DFT results

Task: estimate the LDA on r2SCAN+rVV10 geometries result for a vacuum-separated ZrO2 (011) slab containing 8 cation planes and constructed from the non-centrosymmetric orthorhombic structure (space group Pca2_1) (polar axis c, 1×2 cell, with 1 × (OH⁻ added on the positive face and H⁺ added on the negative face) per 76 Å² cell) (remark: not checked against measurements; includes the effect of the field from its faces' net charge; the bare film is only metastable).
Answer: H2O adsorption energy per pair of charges placed on the faces, relative to the clean slab (negative if exothermic) -3.124 eV